DFT results

O vacancy near the interface of Hf0.5Zr0.5O2/SiO2 on Si(001), 0.1 Å into the amorphous SiO2 from interface 3, the second interface of SiO2 with Hf0.5Zr0.5O2, at a site bonded to 2 Hf + 1 Zr by HSE06 (remark: one site in one model) → net spin magnetic moment in charge state 0 0.00 μB, closest Hf···Zr approach across the vacancy at charge state 0 3.08 Å
gaseous SiMe3(NHSiMe3), name: hexamethyldisilazane (HMDS) by binary-encounter-Bethe (BEB) theory on Hartree-Fock orbitals with an ωB97M-V threshold (remark: not checked against measurements) → total electron-impact ionization cross section at 10 eV 0.205 Å², total electron-impact ionization cross section at 12 eV 0.665 Å², total electron-impact ionization cross section at 15 eV 2.57 Å², total electron-impact ionization cross section at 20 eV 8.67 Å², total electron-impact ionization cross section at 30 eV 17.3 Å², total electron-impact ionization cross section at 50 eV 24.3 Å²